DFT results

## Sb₂YbZn₂ [P-3m1, trigonal]
r²SCAN results
crystallographic density Dx: 7.27 g/cm3
ΔE vs. competing phases: -42 meV/atom
cohesive energy (E_coh): 2.55 eV atom⁻¹
density of states at the Fermi energy: 0.27 per eV per atom

## Ca₃In [P6₃/m, hexagonal]
r²SCAN results
crystallographic density Dx: 2.83 g/cm3
ΔE vs. competing phases: 22 meV/atom
cohesive energy (E_coh): 2.53 eV atom⁻¹
density of states at the Fermi energy: 0.61 per eV per atom

## Ca₄Rh₃ [C2/c, monoclinic]
r²SCAN results
crystallographic density Dx: 4.55 g/cm3
ΔE vs. competing phases: 20 meV/atom
cohesive energy (E_coh): 3.88 eV atom⁻¹
density of states at the Fermi energy: 0.66 per eV per atom

## orthorhombic SrSnO3 [Pnma]
r²SCAN+rVV10 results
crystallographic density Dx: 6.43 g/cm3
ΔE vs. competing phases: -53 meV/atom
cohesive energy (E_coh): 5.36 eV atom⁻¹
lab value: density = 6.434 g/cm³ (perovskite, from unit-cell volume)

## TlLaTe4 [P4/nbm]
r²SCAN+rVV10 results
crystallographic density Dx: 6.79 g/cm3
ΔE vs. competing phases: 23 meV/atom
cohesive energy (E_coh): 3.67 eV atom⁻¹

## GaLaO₄Sr [P2₁2₁2₁, orthorhombic]
r²SCAN results
crystallographic density Dx: 5.76 g/cm3
ΔE vs. competing phases: 6 meV/atom
cohesive energy (E_coh): 5.83 eV atom⁻¹
lab value: GaLaO4Sr (K2NiF4 type, I4/mmm): density = 6.388 g/cm³

## La5S7 [C2/m]
r²SCAN results
crystallographic density Dx: 4.69 g/cm3
ΔE vs. competing phases: 25 meV/atom
cohesive energy (E_coh): 5.84 eV atom⁻¹
density of states at the Fermi energy: 0.15 per eV per atom
lab value: La5S7 (phase not stated): density = 4.87 g/cm³ (x-ray)

## K₅NaNi₅O₂₈P₈ [P1, triclinic]
r²SCAN+U results
crystallographic density Dx: 3.25 g/cm3
ΔE vs. competing phases: -4 meV/atom

## Mo₅Nb [Cmmm, orthorhombic]
rev-vdW-DF2 results
crystallographic density Dx: 9.95 g/cm3
ΔE vs. competing phases: 2 meV/atom
density of states at the Fermi energy: 0.54 per eV per atom

## Ag₂CsTe₃ [P2₁/m, monoclinic]
r²SCAN+rVV10 results
crystallographic density Dx: 6.01 g/cm3
ΔE vs. competing phases: 50 meV/atom
cohesive energy (E_coh): 2.84 eV atom⁻¹
density of states at the Fermi energy: 0.40 per eV per atom

## double perovskite Ba₂MoNiO₆
r²SCAN+rVV10 results
crystallographic density Dx: 6.77 g/cm3
ΔE vs. competing phases: -36 meV/atom
cohesive energy (E_coh): 5.83 eV atom⁻¹

## La₂O₉W₂ [P2₁/c, monoclinic]
r²SCAN results
crystallographic density Dx: 7.58 g/cm3
ΔE vs. competing phases: -28 meV/atom
cohesive energy (E_coh): 6.83 eV atom⁻¹

## GeO₅Sc₂ [C2/c, monoclinic]
r²SCAN results
crystallographic density Dx: 3.97 g/cm3
ΔE vs. competing phases: -7 meV/atom
cohesive energy (E_coh): 6.39 eV atom⁻¹

## LiNdOTe [P4/nmm, tetragonal]
r²SCAN+rVV10 results
crystallographic density Dx: 5.94 g/cm3

## YRhAl [Pnma]
r²SCAN results
crystallographic density Dx: 6.35 g/cm3
ΔE vs. competing phases: -37 meV/atom
cohesive energy (E_coh): 5.34 eV atom⁻¹
density of states at the Fermi energy: 0.55 per eV per atom

## AlLuO₃ perovskite
r²SCAN results
crystallographic density Dx: 8.37 g/cm3
ΔE vs. competing phases: 8 meV/atom
cohesive energy (E_coh): 6.90 eV atom⁻¹
lab value: density = 8.34 g/cm³ (perovskite, single crystal)

## Al₂As₄Ca₃ [C2/c, monoclinic]
r²SCAN results
crystallographic density Dx: 3.61 g/cm3
ΔE vs. competing phases: -23 meV/atom
cohesive energy (E_coh): 3.92 eV atom⁻¹
lab value: density = 3.71 g/cm³ (X-ray density, X-ray diffraction)

## KLiO₂Zn [C2/m, monoclinic]
r²SCAN+rVV10 results
crystallographic density Dx: 3.82 g/cm3
ΔE vs. competing phases: -31 meV/atom
cohesive energy (E_coh): 3.72 eV atom⁻¹

## GaSn₃Sr₄ [Amm2, orthorhombic]
r²SCAN results
crystallographic density Dx: 4.75 g/cm3
ΔE vs. competing phases: 5 meV/atom
cohesive energy (E_coh): 3.22 eV atom⁻¹
density of states at the Fermi energy: 0.21 per eV per atom

## monoclinic Mo₉O₂₆ [P2/c, monoclinic]
r²SCAN+U results
crystallographic density Dx: 4.24 g/cm3
ΔE vs. competing phases: -1 meV/atom

## Hf₃Ru₄Ta [P4/mmm, tetragonal]
r²SCAN results
crystallographic density Dx: 14.07 g/cm3
ΔE vs. competing phases: 22 meV/atom
cohesive energy (E_coh): 7.26 eV atom⁻¹
density of states at the Fermi energy: 0.45 per eV per atom

## Cs₂HgTe [Fm-3m, cubic]
r²SCAN+rVV10 results
crystallographic density Dx: 5.68 g/cm3
ΔE vs. competing phases: 12 meV/atom
cohesive energy (E_coh): 2.14 eV atom⁻¹

## La2SnO5 [C2/c]
r²SCAN+rVV10 results
crystallographic density Dx: 5.74 g/cm3
ΔE vs. competing phases: 175 meV/atom
cohesive energy (E_coh): 6.25 eV atom⁻¹

## CaHfIr [P4/nmm, tetragonal]
r²SCAN results
crystallographic density Dx: 9.31 g/cm3
ΔE vs. competing phases: 27 meV/atom
cohesive energy (E_coh): 5.86 eV atom⁻¹
density of states at the Fermi energy: 1.02 per eV per atom